Computed values

- monoclinic PdSeO₄ (C2/c, monoclinic), uniaxial strain ∥ [100]: +1.2%: DD-RSH-CAM computed minimum direct band gap 5.710 eV
- monoclinic CoV₂S₆ (cobalt vanadium sulfide) (C2/m, monoclinic): rev-vdW-DF2 net magnetic moment μ 0.1 Bohr magnetons per atom
- monoclinic PtBr₂ClI (C2/m, monoclinic): rev-vdW-DF2 B0 25 GPa
- alpha-Ti, ε_biax = -2.4% in the (101̄0) plane: HISS (remark: without LO-TO splitting) highest-frequency Γ mode without LO–TO splitting 204 cm^-1
- rhombohedral RbKH₂ (rubidium potassium hydride) (R3m, rhombohedral): WC CBM effective mass 0.47 m0
- La3FeIn (P4mm): AM05 volume per atom 28 Å3/atom
- L11 PtCu (R-3m): LDA density of states N(E) averaged over approximately EF ± 0.2 eV 0.436 states/eV per atom, avg. Fermi velocity vF 7.250 10⁵ m/s
- tetragonal CaGaAlS₄ (calcium gallium aluminum sulfide) (P4/nbm, tetragonal): PET-MAD-S 1.6 (machine-learned potential) volume per atom 22 Å3/atom